Calculated properties

compound	space group	case	method	remark	result
N$_{2}$NbTa	P$\bar{6}$m2	(11$\bar{2}$0)-oriented surface, 8.9 Å thick	optB88-vdW	-	work function φ 4.3 eV
GaInSeTe	R3m	nanosheet, 1L nanosheet	PBE+D3(BJ)	doubtful	E$_{vac}$ − E$_{VBM}$ 4.9 eV
Si$_{8}$Ti$_{5}$V$_{3}$	Cmmm	neutral Ti monovacancy (site 1 of 3), 32-atom simulation cell	DFT (PBEsol)	-	average DOS within approximately ±0.4 eV of the Fermi level 0.698 states/eV per atom
In2SeS	R3m	sheet, 2 layers	PBE0@PBE	-	computed energy gap 2.4 eV
corundum-type O$_{3}$Ti$_{2}$	-	-	DFT-LDA	doubtful	average DOS within approximately ±0.2 eV of the Fermi level 0.433 states/eV per atom
W2B	I4/mcm	Fe substituting for W, under -2% of biaxial strain in the (001) plane, 1 in 16	DFT (PBE)	-	ΔE$_{sub}$ 0.2 eV
CsCl-type CoFe	-	(110)-oriented surface, 7.9 Å thick	DFT (PBEsol)	-	work function φ 5.0 eV
BaMn2P2	-	(101) film, about 11 Å thick, with As for the outermost P	DFT (PBE)	-	net magnetization 0.8 μB per atom